Calculated properties

## a-InGaZnO4 obtained at a quenching rate of 270 K ps⁻¹, Ga atom (neighbours O at 1.83, 1.86 and 1.93 Å; H at 1.59 Å; nearest metal Ga at 3.12 Å; 1.59 Å from the defect) at an O vacancy holding one H (charge +1; as H on metal; the missing O was bonded to 2 In, 1 Ga and 1 Zn; nearest metals Ga at 1.8 Å, Zn at 2.2 Å, In at 2.6 Å, In at 2.8 Å and Ga at 3.3 Å)
r²SCAN ΔSCF results
remark: not checked against measurements; a learned potential made the glass; without the cell's charged background, about 0.2 eV higher per unit of positive charge
Ga 2p BE shift vs. mean Ga BE of the defect-free film: 0.19 eV

## single nickel adatom on the silicon (100)-(2×1) surface with one hydrogen atom bonded to every dimer atom
transition-state theory on PBEsol with r²SCAN+rVV10's prefactor results
remark: the same calculation in r2SCAN+rVV10 missed its lab check on barriers; the adatom is metastable, as it's lower once it enters or rearranges the surface; it lies within the top layers, so is no ordinary adatom
single-path hopping rate in the second most favorable direction at 25 °C: 5e-19 s⁻¹
single-path hopping rate in the second most favorable direction at 100 °C: 8.9e-13 s⁻¹
single-path hopping rate in the second most favorable direction at 250 °C: 1.2e-05 s⁻¹
single-path hopping rate in the second most favorable direction at 400 °C: 0.11 s⁻¹

## *NHN → *N2 + *H over Mo(110)
optB88-vdW//rev-vdW-DF2 results
remark: the same calculation in rev-vdW-DF2 missed its lab check
barrier height from the adsorbed reactant to the transition state: 1.22 eV

## CH3CCH on the Al-terminated (001) surface of θ-phase CuAl2
detailed balance with unit sticking on optB88-vdW//rev-vdW-DF2 results
remark: the same calculation in rev-vdW-DF2 missed its lab check on binding energies
log₁₀ of the desorption rate coefficient in s⁻¹ at 200 °C: -6.3
log₁₀ of the desorption rate coefficient in s⁻¹ at 300 °C: -2.3
log₁₀ of the desorption rate coefficient in s⁻¹ at 400 °C: 0.6

## orthorhombic disilicon dinitride oxide (Si2N2O) in Cmc2_1, Zn substituting for Si, minimum-energy configuration at every charge state
DFT-HSE06 results
remark: the supercell may bias an open shell's anisotropy; not checked against measurements
lowest principal value of the defect elastic dipole, q = -1, Fermi energy at the valence-band maximum (expansion positive): 5.6 eV
intermediate principal value of the elastic dipole tensor (positive = expansive) for charge state -1, Fermi level at the VBM: 12.7 eV
largest principal elastic dipole component, q = -1, Fermi level referenced to and set at the VBM (positive sign for lattice dilation): 14.3 eV

## gaseous Mo(NtBu)Me2, name: (tert-butylimido)dimethylmolybdenum
ωB97X-D3(BJ) results
r(Mo-N): 1.708 Å
minimum Mo–C distance between central atom and ligand: 2.125 Å
longest Mo–C distance from the central atom to a ligand: 2.154 Å
bond angle ∠(C–Mo–C): 122 degrees
C-Mo-N bond angle (min.): 113 degrees
maximum bond angle θ(C-Mo-N): 125 degrees

## β-Si3N4(0001) with 6.0 OH and 6.0 NH per nm², tricarbonyl(cycloheptatriene)molybdenum adsorbed, 1.50 nm² cell, gas at 10 Pa
transition-state theory on optB88-vdW//r²SCAN+rVV10 results
remark: not checked against measurements; the slab has a lower form
log10 θ_mol,eq (fractional, non-reactive) at 250 °C: -6.3

## the reaction Ir(CH2CHCH2)* + H* → Ir* + CH3CHCH2* on Ir(111)
RPBE//rev-vdW-DF2 results
remark: the saddle is only one stage's, and another may be higher; DFT didn't follow the whole path
barrier height from the separately adsorbed reactants: 2.01 eV

## cubic ruthenium monoaluminide (RuAl) in Pm-3m, freestanding 0.21-nm-thick (110)-oriented thin film, 1 monolayer, 300 K, transport along [1-10]
DFT-r2SCAN results
remark: not checked against measurements; magnetic here, unlike the bulk, perhaps spuriously
ballistic-limit G/W: 4.41 G₀/nm
ballistic conductance per unit cross-sectional area: 1.62 ×10¹⁵ S/m²
ratio of ballistic conductance per cross-sectional area to that of the bulk: 1.19
σ/σ_bulk in the constant relaxation time approximation with τ = τ_bulk: 1.77
majority-spin ballistic conductance fraction G_maj/(G_maj + G_min): 44 %

## GaN(000-1):H, neutral Mg atom on Ga's site, three out of four top-layer atoms carry H, 1.05 nm² simulation cell
HSE06-D3(BJ)//r²SCAN+rVV10 results
remark: r2SCAN+rVV10 missed its lab check; its electronic state is in doubt; may include the trapping of the dopant's carrier; the polar slab has an unscreened field
E_seg (layer 6 → layer 2), negative if favorable: -1.03 eV
E_seg, 6th → 4th layer (negative if favorable): -0.68 eV

## AlH(N(CH3)2)2 adsorbed on Al-terminated Al3Ti(110)
optB88-vdW//rev-vdW-DF2 results
remark: the same calculation in rev-vdW-DF2 missed its lab check on binding energies
G_ads (harmonic), 10 Pa, 200 °C: -1.23 eV
G_ads (harmonic), 10 Pa, 300 °C: -0.91 eV
G_ads (harmonic), 10 Pa, 400 °C: -0.60 eV

## added oxygen atom in amorphous Ta4N, one simulated sample, most stable site, local environment of Ta at 2.02, 2.05, 2.09 and 2.14 Å, neglecting zero-point motion
RPBE on rescaled r²SCAN geometries results
remark: not checked against measurements; a most stable site has a host atom moved to another place, and a lower one may have been missed; a learned potential made the glass
E_sol (most stable site, per atom, vs. triplet O2 gas): -3.67 eV

## cubic boron monoarsenide in F-43m, P substituting for B, charge q = 0, n_def = 1×10²⁰ cm⁻³
HSE06 (partly with r²SCAN force constants) + T-matrix and Boltzmann transport results
remark: the same calculation in r2SCAN missed its lab check; rough, as its electronic state depends on the k-points; the force constants are rough
reduction in lattice thermal conductivity at 300 K: 94 %
300 K thermal resistivity rise due to defects: 9.4 m K/kW

## the reaction SiF3CH3* → CH3* + SiF3* on Si-terminated CoSi2(111)
harmonic transition-state theory on RPBE//rev-vdW-DF2 results
log10 of the site-normalized backward rate constant in s⁻¹ at unit coverages, 300 °C: -9.7
log10 of the reactive sticking probability at 300 °C: -26.3

## interfacial Cl at coincident Cu(001)/TiN(001), one impurity atom per 0.83 nm², near-coincidence match of 13:9 surface cells, in-plane rotation 33.7°, misfit accommodated by straining TiN 1.5% and 1.5%
DFT-PBEsol results
remark: the same calculation in r2SCAN missed its lab check; an idealized interface, with no sites tried inside the TiN; a lower, rearranged form on a fracture surface isn't counted; a lower, rearranged form isn't counted
change in ideal work of separation per segregant atom, Rice-Wang thermodynamic model, segregant on the TiN fracture surface (negative if embrittling): -2.22 eV

## sapphire (aluminium oxide), complex of an O-site vacancy and Mg substituting for Al, minimum-energy configuration at every charge state
DD-r²SCAN results
remark: the supercell may bias an open shell's anisotropy; not checked against measurements
P_min (q = 0), lowest principal value of the elastic dipole tensor Pij (P > 0 for expansion): 3.7 eV
second-largest principal component of the elastic dipole tensor for charge state 0 (positive if the defect expands the lattice): 5.1 eV
elastic dipole tensor, max. principal value (q = 0, > 0 for expansion): 8.4 eV

## GaAs in F-43m, Sc on Ga's site at the antiphase boundary on (110), after sliding sideways from the ideal structure, charge 0, relative to its site in the bulk
PBEsol on rescaled r²SCAN geometries (VASP) results
remark: not checked against measurements; the reference site may not be converged
site energy at 0.9 Å from the fault center with 1 Ga and 3 As neighbors: 0.708 eV
site energy at 3.0 Å from the fault center with 4 As neighbors: -0.100 eV

## gas-phase reaction Al(EtCp)I2 → Al(EtCp)I + I
rev-vdW-DF2//PBE0-D3(BJ) results
remark: not checked against measurements
ΔrH(298 K): 290.3 kJ mol⁻¹

## amorphous In-Ga-Zn oxide (In:Ga:Zn = 1:3:6), In atom (neighbours O at 2.03, 2.18, 2.18, 2.22 and 2.38 Å; nearest metal Zn at 2.97 Å; 2.14 Å from the defect) at an O vacancy (charge +1; the missing O was bonded to 1 In, 1 Ga and 1 Zn; nearest metals Ga at 2.1 Å, In at 2.1 Å, Zn at 2.5 Å, Zn at 3.2 Å and Ga at 3.4 Å)
HSE06 on r²SCAN geometries results
remark: a learned potential made the glass; this form is never the stable one in HSE06
s-like net spin within the atom's PAW radius: 0.020 electrons
p-projected spin density integrated over the atomic PAW sphere: 0.012 electrons
spin-up minus spin-down d occupation in the atom's PAW sphere: 0.003 electrons

## the reaction SiH4* + Br* → SiH3* + HBr* on Si-terminated TiSi(210) (axes b < c < a)
RPBE//rev-vdW-DF2 results
remark: only an estimate, as no saddle converged
barrier height from the separately adsorbed reactants: 1.44 eV

## bare W(110), N atom (in C8H23HfN4; bonded to 2 C and Hf, and to W of the surface; one of 3 alike) of reacted Hf(NMe2)4 (split into C8H23HfN4 (on W) and H (on W)), coverage 0.88 per nm²
r²SCAN+rVV10 results
remark: other products may be lower
shortest N–C bond length: 1.46 Å
longest N-C bond distance: 1.47 Å
bonded N–Hf distance: 2.14 Å
interatomic distance of the N-W bond (adsorbate to substrate): 2.29 Å
vertical distance above the highest heavy atom of the adsorbate-free surface: 2.3 Å

## Ru(10-15): CCHCHCHCHC* → 2 CHCHC*
r²SCAN+rVV10//rev-vdW-DF2 results
remark: not checked against measurements
reaction energy with each species adsorbed separately: -0.26 eV

## interstitial H in a non-crystalline In-Ga-Zn mixed oxide (In:Ga:Zn = 5:1:6 by moles of metal), simulation cell of 162 atoms, sample ID 6
DD-PBE0 + transition-state theory with r²SCAN prefactors results
remark: a learned potential made the glass; the activation energy is too high, to judge by measurements
activation energy of the defect's diffusivity at charge +1, 100 to 400 °C: 1.09 eV
log10 of the pre-exponential factor of the diffusion coefficient in cm²/s, q = +1, from 100 to 400 °C: -1.1

## Si0.5Ge0.5(100)-(2×1), with one H on each dimer atom, C atom (in C4H12HfO4; bonded to 3 H and O; C-O 1.40 Å; one of 3 alike) of reacted Hf(OMe)4 (inserted into a surface Ge-Si bond), coverage 0.82 per nm²
HSE06 ΔSCF on r²SCAN+rVV10 geometries results
remark: not checked against measurements; one random arrangement of the alloy; other products may be lower
Eb(C 1s) − Eb(1s of C bonded to 3 H and O in gaseous Hf(OMe)4): -0.82 eV